Task: estimate the PBEsol result for rhombohedral As2 Cu1 Fe1 O6 in R3, #146.
Answer: crystal density 5.231 g cm⁻³, mean nearest-neighbor separation 1.876 Å, cell length a 5.363 Å, unit-cell parameter c 13.96 Å and mean distance between the arsenic site and the 6 closest atoms 2.246 Å

Q: What does MVS give for trigonal Pd3 S1 Se4 Sn1 in P3m1, #156?
A: The density of states within about 0.2 eV of the Fermi energy is 0.406 states/eV per atom.

Task: estimate the PBEsol result for C14H18Br2At2N2 in P-1 (remark: doubtful: the cell isn't fully relaxed).
Answer: mean atomic volume 13.3 Å³ per atom

Task: estimate the WC result for tetragonal Ir3 V2 Zn1 in P4/mmm, #123.
Answer: density of states within about 0.2 eV of the Fermi energy 0.886 states/eV per atom